DFT results

When an In atom (neighbours O at 2.08, 2.09, 2.16 and 2.16 Å; H at 1.87 Å; nearest metal Ga at 3.17 Å; 1.87 Å from the defect) at an O vacancy holding one H (charge +1; as H on metal; the missing O was bonded to 2 In and 1 Ga; nearest metals In at 2.0 Å, Ga at 2.0 Å, In at 2.1 Å, Ga at 3.0 Å and In at 3.5 Å) in low-density non-crystalline InGaZnO4 (mass density 5.24 g/cm³) is calculated with LAK ΔSCF on r2SCAN geometries (remark: not checked against measurements; a learned potential made the glass; without the cell's charged background, about 0.2 eV higher per unit of positive charge), the In 3d binding energy relative to the average for indium in the defect-free film is 0.10 eV.